First-principles data

Calculations on a surface Cu atom (bonded to 9 Cu, and to Cl of the adsorbate; 0.1 Å above the adsorbate-free surface's top heavy atom; one of 3 alike) beside intact adsorbed TaCl5 on pristine copper (111) substrate (surface coverage 1.14 nm⁻²) with r2SCAN+rVV10 yield a shortest bond length Cu-Cu of 2.52 Å, a longest bond length Cu-Cu of 2.55 Å and a bond length Cu-Cl (to the adsorbate) of 2.42 Å.